Simulation summary

Formula	Symmetry	System	Theory	D(E) averaged from about 0.4 eV below to about 0.4 eV above EF [states/eV per atom]
Cd2InSn	P21/m	same cell size and shape as Ag2InSn	r²SCAN	0.360